Calculated properties

| crystal | space group | case | functional | electron work function [eV] |
|---|---|---|---|---|
| Ta2V3Mn | R-3m | (02-21) surface plane, no spin | DFT-r2SCAN | 4.4 |
| YPtAs | P63/mmc | (11-28) surface plane | r2SCAN+rVV10 | 4.0 |